Relaxed structures from a DFT study of Ga on Ge's site at the 90° Shockley partial in Ge (Fd-3m)

They can include metastable forms and reference structures, such as a clean host or a free molecule. Learned potentials proposed many of the starting structures, and made any amorphous part.

The defect in the dipole's cell (GaGe575, charge -1), relaxed in r2SCAN:
576
Lattice="19.6666 -19.7399 -0.006 21.9507 19.7399 -0.0039 0 0 16.0607" pbc="T T T"
Ge 24.103 -13.56 0.04
Ge 19.497 -12.735 0.039
Ge 26.368 -12.691 0.028
Ge 12.455 -10.282 0.036
Ge 19.466 -10.273 -0.006
Ge 14.795 -9.448 0
Ge 32.076 6.047 0.047
Ge 27.412 9.458 -0.003
Ge 29.752 10.291 0.033
Ge 15.827 12.706 0.032
Ge 22.708 12.748 0.039
Ge 18.096 13.572 0.042
Ge 25.02 13.569 0.05
Ge 21.934 -16.856 0.103
Ge 17.286 -16.019 0.095
Ge 17.185 -13.558 0.051
Ge 7.798 -6.944 0.057
Ge 10.13 -6.04 0.051
Ge 10.119 -3.517 0.073
Ge 33.149 -3.032 0.118
Ge 5.274 -2.868 0.117
Ge 36.931 2.877 0.11
Ge 9.039 3.03 0.116
Ge 32.088 3.524 0.067
Ge 4.536 3.728 0.102
Ge 34.408 6.953 0.052
Ge 17.999 16.026 0.1
Ge 24.917 16.031 0.096
Ge 20.269 16.865 0.105
Ge 39.621 -0.413 0.197
Ge 2.582 0.423 0.205
Ge 4.938 -0.408 0.271
Ge 37.265 0.416 0.264
Ge 9.485 0.651 0.55
Ge 32.737 -0.656 0.555
Ge 30.349 -0.677 1.493
Ge 11.862 0.668 1.491
Ge 29.918 -3.059 1.842
Ge 16.448 -0.414 1.761
Ge 23.405 -0.405 1.82
Ge 18.809 0.414 1.823
Ge 25.767 0.42 1.755
Ge 29.777 -10.223 1.931
Ge 32.077 -7.095 1.911
Ge 25.24 -6.981 1.937
Ge 20.668 -6.16 1.939
Ge 27.539 -6.172 1.904
Ge 20.779 -3.698 1.896
Ge 27.605 -3.728 1.882
Ge 13.73 -3.628 1.898
Ge 16.133 -2.864 1.89
Ge 23.113 -2.858 1.883
Ge 19.1 2.867 1.885
Ge 26.079 2.871 1.887
Ge 12.307 3.049 1.862
Ge 28.482 3.637 1.893
Ge 21.434 3.71 1.895
Ge 14.62 3.755 1.875
Ge 14.678 6.194 1.917
Ge 21.542 6.172 1.939
Ge 16.978 7 1.94
Ge 23.873 6.999 1.949
Ge 10.12 7.104 1.935
Ge 12.436 10.236 1.945
Ge 22.956 -12.729 2.041
Ge 15.973 -10.27 2.012
Ge 22.921 -10.272 1.993
Ge 18.302 -9.452 1.996
Ge 11.288 -9.421 2.045
Ge 25.211 -9.428 1.978
Ge 18.338 -6.987 1.951
Ge 11.303 -6.911 2.046
Ge 34.347 -6.238 2.039
Ge 13.663 -6.114 1.959
Ge 28.544 6.122 1.955
Ge 7.85 6.258 2.047
Ge 30.904 6.921 2.042
Ge 16.996 9.446 1.982
Ge 30.919 9.431 2.042
Ge 23.905 9.465 1.995
Ge 19.287 10.289 1.994
Ge 26.235 10.282 2.009
Ge 19.248 12.745 2.042
Ge 18.478 -16.848 2.112
Ge 20.769 -16.017 2.102
Ge 13.671 -13.585 2.069
Ge 20.663 -13.56 2.053
Ge 15.996 -12.743 2.052
Ge 6.585 -6.144 2.07
Ge 34.306 -3.802 2.093
Ge 6.506 -3.669 2.11
Ge 36.527 -2.886 2.121
Ge 8.825 -2.767 2.12
Ge 33.381 2.78 2.118
Ge 5.687 2.897 2.121
Ge 35.7 3.68 2.104
Ge 7.909 3.826 2.112
Ge 26.21 12.756 2.051
Ge 21.542 13.573 2.054
Ge 21.436 16.03 2.104
Ge 23.727 16.859 2.112
Ge 1.468 -0.417 2.207
Ge 40.736 0.428 2.198
Ge 36.158 -0.433 2.299
Ge 6.048 0.445 2.302
Ge 8.429 -0.324 2.487
Ge 33.778 0.341 2.483
Ge 12.928 -0.311 3.573
Ge 29.284 0.323 3.558
Ge 26.885 -0.416 3.741
Ge 15.328 0.425 3.744
Ge 19.929 -0.418 3.836
Ge 22.283 0.427 3.834
Ge 28.633 -9.435 3.941
Ge 28.636 -7.016 3.918
Ge 30.953 -6.314 3.915
Ge 24.119 -6.144 3.938
Ge 30.938 -3.909 3.886
Ge 17.283 -3.698 3.904
Ge 24.215 -3.685 3.901
Ge 19.643 -2.873 3.899
Ge 26.531 -2.862 3.87
Ge 12.558 -2.761 3.897
Ge 29.646 2.771 3.898
Ge 15.67 2.871 3.874
Ge 22.567 2.883 3.899
Ge 17.989 3.698 3.897
Ge 24.928 3.708 3.9
Ge 11.258 3.933 3.896
Ge 18.091 6.157 3.941
Ge 11.262 6.335 3.93
Ge 13.579 7.033 3.932
Ge 26.373 -12.685 4.042
Ge 19.465 -10.273 4.009
Ge 26.343 -10.25 3.99
Ge 14.795 -9.447 4.015
Ge 21.776 -9.444 3.995
Ge 14.826 -6.963 3.971
Ge 21.808 -6.984 3.953
Ge 17.18 -6.164 3.953
Ge 25.029 6.175 3.952
Ge 20.401 6.997 3.952
Ge 27.383 6.975 3.967
Ge 13.58 9.45 3.95
Ge 20.431 9.458 3.996
Ge 27.412 9.459 4.012
Ge 15.868 10.269 3.996
Ge 22.743 10.286 4.008
Ge 29.752 10.292 4.048
Ge 15.831 12.704 4.041
Ge 21.936 -16.854 4.118
Ge 17.288 -16.019 4.111
Ge 17.185 -13.558 4.066
Ge 24.106 -13.556 4.055
Ge 19.497 -12.735 4.054
Ge 12.455 -10.281 4.052
Ge 7.798 -6.943 4.072
Ge 10.13 -6.039 4.066
Ge 10.119 -3.516 4.088
Ge 33.166 -3.022 4.116
Ge 5.274 -2.867 4.132
Ge 36.932 2.878 4.126
Ge 9.039 3.03 4.131
Ge 32.085 3.53 4.084
Ge 4.539 3.731 4.117
Ge 32.075 6.051 4.063
Ge 34.408 6.955 4.067
Ge 22.709 12.748 4.054
Ge 18.1 13.571 4.058
Ge 25.021 13.57 4.064
Ge 18.009 16.024 4.119
Ge 24.919 16.031 4.111
Ge 20.277 16.866 4.125
Ge 39.626 -0.412 4.214
Ge 2.583 0.424 4.22
Ge 4.938 -0.407 4.286
Ge 37.27 0.418 4.281
Ge 32.723 -0.643 4.558
Ge 9.486 0.652 4.565
Ge 30.343 -0.656 5.494
Ge 11.862 0.667 5.506
Ge 16.447 -0.415 5.776
Ge 23.4 -0.404 5.836
Ge 18.808 0.414 5.837
Ge 25.762 0.424 5.77
Ge 29.777 -10.22 5.947
Ge 32.085 -7.085 5.938
Ge 27.535 -6.18 5.924
Ge 20.772 -3.698 5.914
Ge 27.589 -3.739 5.884
Ge 13.728 -3.629 5.912
Ge 29.906 -3.039 5.875
Ge 16.131 -2.864 5.904
Ge 23.103 -2.856 5.901
Ge 19.1 2.866 5.9
Ge 26.076 2.874 5.902
Ge 12.307 3.049 5.878
Ge 28.478 3.645 5.909
Ge 21.433 3.71 5.91
Ge 14.621 3.753 5.891
Ge 14.679 6.191 5.933
Ge 10.122 7.105 5.95
Ge 15.972 -10.271 6.027
Ge 22.92 -10.272 6.008
Ge 18.301 -9.453 6.011
Ge 25.211 -9.429 5.993
Ge 18.336 -6.988 5.967
Ge 25.233 -6.983 5.951
Ge 20.666 -6.161 5.955
Ge 13.662 -6.114 5.974
Ge 28.542 6.128 5.973
Ge 21.542 6.173 5.954
Ge 16.979 6.999 5.955
Ge 23.872 7 5.964
Ge 16.998 9.445 5.997
Ge 23.906 9.466 6.01
Ge 12.435 10.24 5.954
Ge 19.29 10.287 6.01
Ge 26.235 10.284 6.024
Ge 18.48 -16.847 6.127
Ge 20.771 -16.016 6.117
Ge 13.669 -13.586 6.084
Ge 20.664 -13.56 6.068
Ge 15.995 -12.744 6.067
Ge 22.957 -12.728 6.056
Ge 11.288 -9.421 6.06
Ge 11.303 -6.911 6.061
Ge 34.357 -6.243 6.053
Ge 6.586 -6.143 6.085
Ge 34.294 -3.811 6.116
Ge 6.507 -3.668 6.125
Ge 36.519 -2.886 6.128
Ge 8.826 -2.766 6.135
Ge 33.38 2.776 6.13
Ge 5.688 2.898 6.136
Ge 35.699 3.678 6.119
Ge 7.91 3.828 6.127
Ge 7.851 6.26 6.062
Ge 30.903 6.923 6.058
Ge 30.918 9.433 6.058
Ge 19.25 12.743 6.058
Ge 26.211 12.757 6.065
Ge 21.544 13.573 6.069
Ge 21.441 16.03 6.122
Ge 23.731 16.859 6.129
Ge 1.471 -0.416 6.222
Ge 40.739 0.429 6.215
Ge 36.158 -0.433 6.312
Ge 6.049 0.446 6.317
Ge 8.43 -0.323 6.502
Ge 33.775 0.332 6.496
Ge 12.928 -0.311 7.589
Ge 29.282 0.321 7.578
Ge 26.881 -0.414 7.754
Ge 15.328 0.423 7.759
Ge 22.279 0.429 7.849
Ge 28.633 -7.019 7.939
Ge 30.95 -6.32 7.939
Ge 30.948 -3.917 7.905
Ge 17.278 -3.698 7.919
Ge 24.22 -3.684 7.91
Ge 19.637 -2.873 7.915
Ge 26.539 -2.861 7.885
Ge 12.559 -2.761 7.912
Ge 19.926 -0.418 7.851
Ge 29.646 2.773 7.907
Ge 15.672 2.868 7.889
Ge 22.565 2.884 7.914
Ge 17.989 3.697 7.912
Ge 24.925 3.711 7.915
Ge 11.258 3.934 7.91
Ge 11.262 6.336 7.946
Ge 13.578 7.037 7.944
Ge 19.465 -10.273 8.024
Ge 26.342 -10.25 8.007
Ge 14.794 -9.448 8.03
Ge 21.776 -9.444 8.011
Ge 28.632 -9.438 7.958
Ge 14.824 -6.964 7.986
Ge 21.808 -6.983 7.968
Ge 17.178 -6.165 7.969
Ge 24.119 -6.144 7.954
Ge 18.092 6.156 7.957
Ge 25.028 6.177 7.967
Ge 20.402 6.996 7.967
Ge 27.381 6.981 7.983
Ge 13.578 9.457 7.964
Ge 20.433 9.457 8.012
Ge 27.411 9.463 8.028
Ge 15.868 10.268 8.01
Ge 22.744 10.286 8.024
Ge 21.937 -16.853 8.133
Ge 17.288 -16.019 8.126
Ge 17.185 -13.558 8.081
Ge 24.107 -13.555 8.07
Ge 19.497 -12.735 8.069
Ge 26.373 -12.685 8.058
Ge 12.454 -10.282 8.067
Ge 7.798 -6.942 8.088
Ge 10.13 -6.039 8.082
Ge 10.119 -3.516 8.103
Ge 33.169 -3.02 8.141
Ge 5.277 -2.867 8.147
Ge 36.932 2.877 8.141
Ge 9.04 3.031 8.146
Ge 32.087 3.526 8.099
Ge 4.54 3.731 8.133
Ge 32.075 6.05 8.078
Ge 34.407 6.954 8.082
Ge 29.752 10.294 8.064
Ge 15.833 12.703 8.062
Ge 22.71 12.748 8.07
Ge 18.101 13.57 8.073
Ge 25.022 13.57 8.08
Ge 18 16.024 8.131
Ge 24.922 16.031 8.127
Ge 20.271 16.866 8.136
Ge 39.624 -0.412 8.228
Ge 2.585 0.425 8.236
Ge 4.94 -0.406 8.301
Ge 37.268 0.417 8.297
Ge 32.722 -0.641 8.577
Ge 9.486 0.652 8.58
Ge 30.342 -0.656 9.512
Ge 11.862 0.667 9.521
Ge 16.447 -0.416 9.792
Ge 23.399 -0.403 9.849
Ge 25.76 0.426 9.786
Ge 27.535 -6.179 9.946
Ge 20.772 -3.698 9.925
Ge 27.59 -3.738 9.902
Ge 13.728 -3.629 9.929
Ge 29.907 -3.04 9.887
Ge 16.131 -2.864 9.922
Ge 23.103 -2.856 9.912
Ge 18.808 0.414 9.854
Ge 19.1 2.866 9.916
Ge 26.075 2.875 9.915
Ge 12.307 3.048 9.892
Ge 28.477 3.646 9.921
Ge 21.433 3.71 9.927
Ge 14.621 3.752 9.904
Ge 14.68 6.191 9.945
Ge 15.972 -10.271 10.042
Ge 22.92 -10.272 10.023
Ge 29.776 -10.22 9.965
Ge 18.301 -9.453 10.026
Ge 25.211 -9.428 10.01
Ge 32.084 -7.085 9.964
Ge 18.335 -6.988 9.982
Ge 25.233 -6.983 9.968
Ge 20.665 -6.161 9.97
Ge 13.662 -6.114 9.99
Ge 28.542 6.13 9.984
Ge 21.542 6.173 9.97
Ge 16.979 6.999 9.969
Ge 23.873 7 9.981
Ge 10.122 7.105 9.966
Ge 16.998 9.445 10.013
Ge 23.906 9.465 10.027
Ge 12.434 10.24 9.969
Ge 19.29 10.287 10.024
Ge 26.235 10.284 10.041
Ge 18.479 -16.847 10.142
Ge 20.77 -16.017 10.132
Ge 13.669 -13.587 10.099
Ge 20.664 -13.56 10.083
Ge 15.995 -12.745 10.082
Ge 22.957 -12.728 10.071
Ge 11.288 -9.421 10.075
Ge 11.303 -6.911 10.077
Ge 34.357 -6.244 10.071
Ge 6.586 -6.143 10.101
Ge 34.293 -3.812 10.142
Ge 6.507 -3.668 10.141
Ge 36.518 -2.887 10.144
Ge 33.381 2.773 10.146
Ge 35.699 3.677 10.134
Ge 7.91 3.828 10.142
Ge 7.851 6.26 10.078
Ge 30.903 6.923 10.072
Ge 30.918 9.433 10.072
Ge 19.25 12.743 10.074
Ge 26.211 12.757 10.082
Ge 21.544 13.573 10.084
Ge 21.44 16.03 10.133
Ge 23.73 16.86 10.141
Ge 8.826 -2.766 10.151
Ge 1.47 -0.416 10.236
Ge 40.738 0.428 10.229
Ge 5.688 2.898 10.151
Ge 36.157 -0.434 10.328
Ge 6.049 0.446 10.333
Ge 8.43 -0.323 10.517
Ge 33.774 0.329 10.519
Ge 12.928 -0.311 11.604
Ge 29.279 0.333 11.591
Ge 26.881 -0.414 11.767
Ge 15.327 0.425 11.775
Ge 30.935 -3.909 11.926
Ge 17.283 -3.698 11.935
Ge 24.216 -3.684 11.92
Ge 19.643 -2.873 11.931
Ge 26.531 -2.861 11.899
Ge 12.558 -2.761 11.928
Ge 19.929 -0.418 11.867
Ge 22.283 0.428 11.866
Ge 29.646 2.778 11.917
Ge 15.67 2.87 11.904
Ge 22.567 2.883 11.93
Ge 17.989 3.698 11.928
Ge 24.928 3.708 11.932
Ge 11.258 3.933 11.925
Ge 19.465 -10.273 12.039
Ge 26.343 -10.25 12.023
Ge 14.795 -9.448 12.045
Ge 21.776 -9.444 12.026
Ge 28.632 -9.436 11.976
Ge 14.825 -6.963 12.002
Ge 21.809 -6.983 11.982
Ge 28.636 -7.017 11.96
Ge 30.952 -6.314 11.964
Ge 17.18 -6.164 11.985
Ge 24.119 -6.143 11.971
Ge 18.091 6.157 11.972
Ge 25.029 6.175 11.983
Ge 11.262 6.334 11.96
Ge 13.579 7.032 11.956
Ge 20.401 6.997 11.983
Ge 27.383 6.975 11.999
Ge 13.58 9.449 11.976
Ge 20.431 9.458 12.028
Ge 27.412 9.46 12.043
Ge 15.867 10.269 12.025
Ge 22.743 10.286 12.039
Ge 21.936 -16.854 12.148
Ge 17.287 -16.02 12.141
Ge 17.185 -13.558 12.096
Ge 24.106 -13.555 12.086
Ge 19.496 -12.735 12.084
Ge 26.372 -12.685 12.074
Ge 12.455 -10.282 12.082
Ge 7.798 -6.944 12.103
Ge 10.13 -6.04 12.097
Ge 10.119 -3.516 12.119
Ge 32.088 3.527 12.113
Ge 4.539 3.731 12.148
Ge 32.076 6.05 12.092
Ge 34.408 6.954 12.097
Ge 29.752 10.292 12.079
Ge 15.83 12.704 12.083
Ge 22.709 12.748 12.086
Ge 18.1 13.57 12.087
Ge 25.021 13.57 12.096
Ge 18.008 16.024 12.144
Ge 24.918 16.031 12.142
Ge 20.276 16.866 12.147
Ge 33.164 -3.025 12.165
Ge 5.274 -2.867 12.163
Ge 39.624 -0.413 12.242
Ge 36.931 2.876 12.156
Ge 9.039 3.03 12.162
Ge 4.938 -0.407 12.316
Ge 2.583 0.424 12.251
Ge 37.267 0.415 12.313
Ge 32.712 -0.646 12.594
Ge 9.486 0.652 12.595
Ge 30.326 -0.671 13.509
Ge 11.862 0.668 13.536
Ge 16.448 -0.414 13.807
Ge 25.768 0.421 13.805
Ge 20.78 -3.698 13.942
Ge 27.604 -3.729 13.901
Ge 13.73 -3.628 13.944
Ge 29.918 -3.043 13.923
Ge 16.133 -2.864 13.936
Ge 23.113 -2.857 13.931
Ge 23.405 -0.405 13.866
Ge 18.809 0.414 13.869
Ge 19.1 2.867 13.931
Ge 26.078 2.871 13.932
Ge 12.307 3.049 13.908
Ge 28.481 3.637 13.941
Ge 21.434 3.709 13.942
Ge 14.62 3.755 13.92
Ge 22.921 -10.272 14.038
Ge 29.777 -10.224 13.981
Ge 18.302 -9.452 14.042
Ge 25.211 -9.427 14.026
Ge 32.077 -7.099 13.989
Ge 18.338 -6.987 13.997
Ge 25.24 -6.981 13.982
Ge 20.668 -6.16 13.986
Ge 27.539 -6.172 13.966
Ge 13.663 -6.114 14.005
Ge 28.544 6.123 14.001
Ge 14.678 6.194 13.962
Ge 21.542 6.172 13.985
Ge 16.978 7.001 13.985
Ge 23.873 6.999 13.996
Ge 10.12 7.103 13.98
Ge 16.996 9.446 14.029
Ge 23.905 9.465 14.041
Ge 12.437 10.233 13.977
Ge 19.287 10.288 14.04
Ge 20.769 -16.017 14.147
Ge 13.67 -13.587 14.114
Ge 20.663 -13.56 14.098
Ge 15.995 -12.744 14.098
Ge 22.956 -12.729 14.087
Ge 15.973 -10.271 14.057
Ge 11.288 -9.422 14.091
Ge 11.303 -6.911 14.092
Ge 34.345 -6.238 14.086
Ge 6.585 -6.144 14.116
Ge 35.697 3.677 14.149
Ge 7.85 6.257 14.093
Ge 30.904 6.92 14.088
Ge 30.919 9.431 14.088
Ge 26.235 10.283 14.056
Ge 19.248 12.744 14.09
Ge 26.21 12.756 14.097
Ge 21.542 13.573 14.099
Ge 21.436 16.03 14.149
Ge 18.479 -16.848 14.157
Ge 34.298 -3.803 14.168
Ge 6.505 -3.669 14.156
Ge 36.522 -2.888 14.151
Ge 8.825 -2.767 14.166
Ge 40.736 0.428 14.244
Ge 33.38 2.77 14.16
Ge 5.687 2.897 14.166
Ge 7.909 3.826 14.157
Ge 23.727 16.859 14.158
Ge 1.468 -0.417 14.252
Ge 36.152 -0.437 14.342
Ge 6.048 0.445 14.348
Ge 8.429 -0.324 14.532
Ge 33.769 0.326 14.534
Ge 12.928 -0.311 15.619
Ge 29.296 0.307 15.613
Ge 26.892 -0.42 15.786
Ge 15.328 0.425 15.79
Ga 30.949 -3.924 15.927
Ge 17.284 -3.697 15.95
Ge 24.232 -3.683 15.941
Ge 19.644 -2.873 15.946
Ge 26.555 -2.867 15.914
Ge 12.559 -2.76 15.943
Ge 19.93 -0.418 15.882
Ge 22.284 0.427 15.88
Ge 29.65 2.76 15.939
Ge 15.67 2.871 15.919
Ge 22.568 2.882 15.945
Ge 17.989 3.698 15.943
Ge 24.929 3.707 15.947
Ge 11.257 3.933 15.941
Ge 26.338 -10.259 16.037
Ge 21.777 -9.443 16.041
Ge 28.623 -9.444 15.989
Ge 14.826 -6.963 16.017
Ge 21.812 -6.982 15.998
Ge 28.651 -7.03 15.97
Ge 30.948 -6.297 15.968
Ge 17.18 -6.164 15.999
Ge 24.122 -6.143 15.985
Ge 18.09 6.158 15.987
Ge 25.029 6.174 15.997
Ge 11.262 6.335 15.976
Ge 13.577 7.037 15.975
Ge 20.401 6.997 15.998
Ge 27.383 6.974 16.014
Ge 13.576 9.455 15.994
Ge 20.431 9.458 16.042
Ge 15.865 10.271 16.041
Ge 22.742 10.286 16.054
